First-principles data

L12 AuCu3 (No. 221)
functional: DFT-PBEsol
density of states within about 0.2 eV of the Fermi level: 0.285 states/eV per atom

Cu6ZnGe (No. 187), -0.8% biaxial strain parallel to (0001)
functional: DFT-PBEsol
density of states within about 0.2 eV of the Fermi level: 0.296 states/eV per atom
energy relative to the unstrained cell: 1.471 meV/atom
mean in-plane stress, positive in tension: -2.415 GPa

Mn2CoCuSb2 (No. 160)
functional: SCAN
density of states within about 0.2 eV of the Fermi level: 0.322 states/eV per atom
spin polarisation near the Fermi level: 69.47 %
largest spin moment on one atom: 4.035 μB

Zr6FeTe2 (No. 189), -1.5% biaxial strain parallel to (0001)
functional: DFT-PBEsol
density of states within about 0.2 eV of the Fermi level: 0.955 states/eV per atom